Formula & Symmetry & Case & Method & Result \\
\hline
Mg2C3 & C2/m & - & diffusion Monte Carlo on cohesion (with LDA's fixed nodes, against r²SCAN) & DMC correction to E_coh -0.10 eV/atom \\
NbAu & Cmme & compare: elements & GGA-PBEsol & volume V from the PBE functional revised for solids (PBEsol) 17.16 Å³ per atom; formation energy calculated with the PBEsol functional -0.140 eV/atom \\
Zr6Co7Al16 & Fm-3m & - & r²SCAN & volume 14.9 Å³ per atom \\
In2AgAsSe2 & I-4m2 & - & the RPA on the volume (on r²SCAN's orbitals) & RPA equilibrium volume 27.87 Å³ per atom \\